Simulation summary

orthorhombic Br1 Cl1 Pb1 (space group No. 62), (010) surface plane, slab thickness = 9.1 Å by PBEsol → ionization energy 6.82 eV
Sr2AuBi (space group Fm-3m), (110) surface, 5.6 Å film by r²SCAN → ionization energy 3.17 eV